Calculated properties

r²SCAN predicts that polar orthorhombic (Pca21) Hf0.5Zr0.5O2 with Sn on 12.5% of the cation sites (stress-free, one quasi-random Hf14Zr14Sn4O64 cell, uniform polarization reversal through the tetragonal structure) (remark: the same calculation in r2SCAN+rVV10 missed its lab check; the tetragonal structure is no minimum here, so the path may pass by others; real films switch at far lower fields) has an intrinsic coercive field from the path's steepest slope (forward) of 11.5 MV/cm and an intrinsic coercive field from the path's steepest slope (backward) of 11.0 MV/cm.

TASK on r²SCAN geometries gives 4H-SiC (P63mc) doped with nitrogen to 1.3×10²¹ cm⁻³ (2.78% of the carbon sites) (periodic array of neutral dopants, site beside 4 Si (hexagonal), at the undoped r2SCAN lattice, site symmetry 3m, no spin-orbit coupling) (remark: not checked against measurements; another form is close in energy, and other methods may prefer it) a dopant scattering potential for electrons (rms matrix element times cell volume, between states 0.79 Å⁻¹ apart and 0.40 eV from the band edge) of 20 eV Å³.

HSE06 ΔSCF on r²SCAN+rVV10 geometries predicts that a C atom (in C4H11NSi; bonded to 2 H, N and C; one of 2 alike) of the adsorbed product of the step O-SiH2(NEt2)* + H → O-SiH(NEt2)* + H2 (earlier: SiH2(NEt2)2 binds at O-H and loses NEt2 as HNEt2) on α-cristobalite SiO2(101) surface with 4.9 single silanol groups per nm² (coverage 0.61 per nm²) (remark: its lab check passed, but had no case like this; the product may have lower forms) has a core-level C 1s binding energy (from the vacuum level of the adsorbate-free surface, calibrated to one measured line) of 291.22 eV.

optB88-vdW//r²SCAN+rVV10 gives the reaction Hf(NO3)4 → HfN4O12* (with its ring open) at a full inhibitor layer of aniline (bound by aniline → C6H6N* + ½ H2; 5.4 per nm²), less one molecule per cell, on pristine Cu(111) (1.48 nm² cell) (remark: not checked against measurements) a reaction energy (from the separated reactants to the adsorbed products) of -0.40 eV.